Calculated properties

trigonal Ca3TeS2 [P-3m1] by r2SCAN with spin–orbit coupling => undoped Seebeck coefficient at 600 K -322 μV/K
hexagonal BaAuSb [P63/mmc] by r2SCAN with spin–orbit coupling (remark: The undoped crystal's own electrons and holes change the coefficient by 10 μV/K or more up to 10²⁰ per cm³ at 300 K, up to 10²⁰ at 600 K and up to 10²⁰ at 900 K, and the second set's often at heavier doping and lower temperature too. Those values, of which some even have their sign reversed, hang on the overlap, and on giving electrons and holes the same relaxation time. r2SCAN can close a real gap) => Seebeck coefficient along c at zero doping and T = 600 K 20 μV/K, Seebeck coefficient along c at zero doping and T = 900 K -25 μV/K
WGe2 [Pnma] by HSE06 with spin–orbit coupling => Seebeck coefficient along c at zero doping and T = 300 K -6 μV/K
monoclinic hafnium trisulfide (HfS3) [P21/m] by HSE06 with spin–orbit coupling => undoped Seebeck coefficient along the best-conducting direction at 900 K -326 μV/K, intrinsic Seebeck coefficient along the second most conductive axis at 900 K -424 μV/K, intrinsic Seebeck coefficient along the least conductive principal axis at 900 K 1101 μV/K